DFT results

the fcc Ir Σ7(321)[-111] symmetric tilt GB with Mn solute (solute in place of Ir, solute density per area 3.62 nm⁻²) was studied in r2SCAN, where its minimum Mn-Ir distance equals 2.71 Å, its Bader charge of the Mn solute equals 1.00 e, its normal expansion relative to the clean grain boundary equals -0.02 Å and its m_Mn, magnetic moment of the Mn solute equals 3.53 μ_B.